At the LAK on r²SCAN geometries level, an O atom (bonded to 1 In, 1 Ga and 2 Zn; 3.44 Å from the defect) at an O vacancy (charge 0; the missing O was bonded to 3 In; nearest metals In at 1.7 Å, In at 1.8 Å, In at 2.1 Å, Zn at 3.1 Å and In at 3.2 Å) in glassy InGaZnO4 (remark: such values missed their lab check; a learned potential made the glass) shows a ¹⁷O QCC (C_Q) of 2.60 MHz.